Within PBE0@PBE, Cd2Zn2Se3Te in Cm is found to have a calculated minimum direct energy gap of 1.870 eV.
Within GGA-PBE, Al2AsN in P-4m2 is found to have a mean density of states in a window of roughly ±0.4 eV centred on EF of 0.203 states/eV per atom.
Neutral antisite Pd on the Ge sublattice (Pd_Ge) (next to 6 Ni and 2 Si) in Ge4Ni7PdSi4 in Pm (calculated in a cell of 32 atoms) was studied in r²SCAN, where its mean outward relaxation of the nearest neighbours around the defect equals 0.078 Å and its largest displacement magnitude among host-lattice atoms equals 0.224 Å.
Within HSEsol, the (11-20) surface plane of C2SiTi in P3m1 (8.1 Å slab) is found to have a calculated minimum direct energy gap of 1.890 eV.
Within SCAN, AsH8Na2O10P in Pm (remark: doubtful: it includes the strain energy of another functional's geometry) is found to have an E_form of -1.55 eV atom⁻¹.
Within revPBE+D3(BJ), the (10-10) surface plane of wurtzite indium phosphide in P63mc (10.9 Å slab) (remark: doubtful: it includes the strain energy of another functional's geometry) is found to have a surface energy σ of 0.82 J m-2. When InP (F-43m) is measured, the surface energy is 0.86 J/m² (single crystal, (110) face, indentation bend fracture).
Within HSE06@PBE, a sheet of HfPtS2Se2 in Pm (2-layer slab) (remark: doubtful) is found to have a CBM depth below vacuum of 5.30 eV.
Within GGA-PBE, the (10-10) surface plane of hexagonal cadmium selenide (3.8 Å slab) is found to have a surface energy σ of 0.20 J m-2.
The (10-10) surface of Li3Al2GaO6 in P31m (9.3 Å film) was studied in HSE06@PBE, where its calculated band gap equals 3.70 eV.
Within DFT-LDA, Bi incorporated on the Zr sublattice (Bi_Zr) in Ge2O8SiZr in C2/m (1 out of 4) is found to have a total spin magnetic moment of the cell of 0.996 μB and a maximum site-projected spin moment of 0.138 μB.
Within r²SCAN, a neutral Cd vacancy in Li2AuCd in Fm-3m (32-atom cell, from the pure elements) is found to have an E_f of 0.52 eV.
TaNbW2S8 in Cmm2 was studied in GGA-PBE, where its E_form equals -0.72 eV atom⁻¹.
Within GGA-PBE, the (1 0 0) surface plane of AgCu2Sn in Pmn21 (6.7 Å slab) is found to have a mean density of states in a window of roughly ±0.2 eV centred on EF of 0.365 states/eV per atom.
Within SCAN, the (11-20) surface of InAlSbBi in R3m (9.2 Å film) is found to have a VBM depth below vacuum of 4.69 eV.
Ge2SeSnTe2 in P3m1 was studied in GGA-PBE, where its incompressibility equals 32 GPa.
Within GGA-PBEsol, the (1 1 0) surface plane of AlCoFe2 in P4/mmm (3.8 Å slab) is found to have a mean nearest-neighbor separation of 2.356 Å, a film thickness (nucleus to nucleus) of 2.388 Å and a minimum interatomic distance of 2.296 Å.
GeHfN8Si4 in Pm was studied in GGA-PBEsol, where its E_form equals -0.99 eV atom⁻¹.
A neutral S vacancy (site 3 of 3) in Zn5S3Se2 in Cm (30-atom cell, from the pure elements) was studied in PBE+D3 (remark: doubtful: it includes the strain energy of another functional's geometry), where its E_f equals 3.75 eV.
A neutral Nb-site vacancy (V_Nb) (next to 3 C and 3 N) in CN2Nb3 in P-6m2 (calculated in a cell of 24 atoms) was studied in r2SCAN+D3(BJ), where its mean density of states in a window of roughly ±0.4 eV centred on EF equals 0.311 states/eV per atom.
Within PBE+D3(BJ), Zr substituting for Hf in 1T-HfS2 in P-3m1 (1 in 9) is found to have a unit-cell parameter a of 3.610 Å, a lattice parameter c of 5.755 Å, an average distance from the dopant site to its 6 nearest neighbors of 2.555 Å and a lattice volume change on a per-atom basis of 0.000 %.
Si incorporated on the Al sublattice (Si_Al) in D03 triiron aluminide (1 out of 8) was studied in GGA-PBEsol, where its mean density of states in a window of roughly ±0.4 eV centred on EF equals 0.960 states/eV per atom, its electron spin polarization in an energy window around EF equals -19.81 %, its total spin magnetic moment of the cell equals 45.35 μB and its maximum site-projected spin moment equals 2.380 μB.
The (11-20) surface plane of AlMg4Sb in R-3m (9.4 Å slab) was studied in GGA-PBEsol, where its mean nearest-neighbor separation equals 2.772 Å, its film thickness (nucleus to nucleus) equals 7.344 Å and its minimum interatomic distance equals 2.689 Å.
Within PBE+D3(BJ), NTe2TiZr in R3m is found to have a c33 of 72.94 GPa and a c44 of 13.40 GPa.
The (1 1 0) surface plane of zincblende cadmium sulfide (10.5 Å slab) was studied in GGA-PBEsol, where its CBM depth below vacuum equals 4.53 eV. In the lab, CdS (P63mc) shows an electron affinity of 4.5 eV.